Computed values

Within DFT-HSE06, SnSiTe<sub>3</sub> (P-31m, #162) (+1.5% biaxial strain parallel to (0001), zero out-of-plane strain) is found to have a calculated band gap of 0.00 eV. Ba<sub>2</sub>AgLiTe<sub>2</sub>F<sub>2</sub> (P-4m2, #115) was studied in DFT (LDA), where its calculated band gap equals 1.96 eV. Within r2SCAN+D4, C<sub>4</sub>Br<sub>2</sub>F<sub>6</sub>Te (C2/c, #15) (lattice parameters set to C<sub>4</sub>Cl<sub>2</sub>F<sub>6</sub>Te values) is found to have a calculated band gap of 2.74 eV. B<sub>2</sub>PN (Pm, #6) was studied in DFT-HSE06, where its calculated band gap equals 2.27 eV. Within DFT-PBEsol, wolframite WNiO<sub>4</sub> is found to have a calculated band gap of 0.31 eV. As measured, it has a band gap of 2.97 eV (wolframite). Within DFT-HSE06, Ag2AlGaO4 (C2/m) (on the lattice of Ag2CrGaO4) is found to have a calculated band gap of 2.38 eV. InSb (Pmna) (-1.5% uniaxial strain along [001]) was studied in DFT (LDA), where its calculated band gap equals 0.00 eV. Experiment gives unstrained InSb (cubic, F-43m) a band gap of 0.18 eV (300 K). SnSc<sub>4</sub>SbTe<sub>2</sub> (P2/m, #10) (lattice parameters set to Sc<sub>4</sub>SnAsTe<sub>2</sub> values) was studied in r2SCAN+D3(BJ)-ATM+SOC, where its calculated band gap equals 0.00 eV. ordered Mg<sub>0.5</sub>Hg<sub>0.5</sub>Te<sub>0.125</sub>S<sub>0.125</sub>Se<sub>0.75</sub> (Cm, #8) was studied in PBE0, where its calculated band gap equals 1.39 eV. Ti5NbC2 (Pm) was studied in DFT-PBEsol, where its calculated band gap equals 0.00 eV. Within DFT (LDA), Au<sub>4</sub>AgSc<sub>5</sub> (P4/mmm, #123) is found to have a calculated band gap of 0.00 eV. ordered Sb<sub>0.5</sub>P<sub>0.5</sub>As<sub>2</sub>Al<sub>2</sub> (Imm2, #44) was studied in SCAN, where its calculated band gap equals 0.00 eV. Ni<sub>6</sub>MnFe<sub>5</sub> (Immm, #71) was studied in TM, where its calculated band gap equals 0.00 eV. Within DFT-r2SCAN, UGeSe (I4/mmm, #139) (+0.5% uniaxial strain parallel to [001]) is found to have a calculated band gap of 0.00 eV. Within DFT-HSE06, Co<sub>4</sub>FeZr (F-43m, #216) is found to have a calculated band gap of 0.00 eV. Within RS-DDH, MgLi<sub>2</sub>Br<sub>4</sub> (Cmmm, #65) is found to have a calculated band gap of 6.85 eV. AgTi<sub>2</sub> (I4/mmm, #139) (-0.75% uniaxial strain parallel to [001]) was studied in mBEEF, where its calculated band gap equals 0.00 eV. Within DFT-HSE06, As3Al5N7P (P3m1) (on the lattice of In3Al5N7P) is found to have a calculated band gap of 0.00 eV. SiGe4C3 (I-42m) (+1.5% biaxial strain in the (100) plane) was studied in GFN1-xTB (tight binding), where its calculated band gap equals 0.54 eV. BaO<sub>6</sub>Br<sub>2</sub> (C2/c, #15) was studied in PBE0, where its calculated band gap equals 6.95 eV. Within DFT-HSE06, YNiCu (Pmma) (+1% biaxial strain in the (100) plane) is found to have a calculated band gap of 0.00 eV. AlCd<sub>2</sub>CuTe<sub>4</sub> (I-42m, #121) was studied in DFT-PBEsol, where its calculated band gap equals 0.80 eV. Within GLLB-SC, ordered Mg<sub>0.5</sub>Hg<sub>0.25</sub>Zn<sub>0.25</sub>S (I-42m, #121) (+2.25% [100]/[001] shear strain) is found to have a calculated band gap of 3.18 eV. Ge<sub>3</sub>Cl<sub>8</sub> (F-43c, #219) (4 GPa) was studied in M05, where its calculated band gap equals 5.75 eV. Within DFT-PBEsol, LiAg<sub>8</sub> (P-3m1, #164) (-1.5% uniaxial strain parallel to [0001]) is found to have a calculated band gap of 0.00 eV. IrMoO5 (Pmma) was studied in DFT-HSE06, where its calculated band gap equals 0.00 eV. Within HSE06+D3, C8H8OSe2 (P-1) is found to have a calculated band gap of 2.57 eV. Within r2SCAN0, ordered In<sub>0.5</sub>Ga<sub>0.5</sub>S<sub>0.5</sub>Se<sub>0.5</sub> (R3m, #160) (+1.6% biaxial strain parallel to (0001), zero out-of-plane strain) is found to have a calculated band gap of 2.17 eV. Within revPBE0, HfBa<sub>2</sub>O<sub>4</sub> (I4/mmm, #139) (15 GPa) is found to have a calculated band gap of 5.60 eV. ZnIn3AsSe4 (P1) (P1 order with 50% unlike pairs) was studied in DD-RSH-CAM, where its calculated band gap equals 1.83 eV. Hf2N (P42/mnm) was studied in DFT-PBEsol, where its calculated band gap equals 0.00 eV. BeAs<sub>2</sub> (C2/c, #15) (16 GPa) was studied in revPBE0, where its calculated band gap equals 1.60 eV.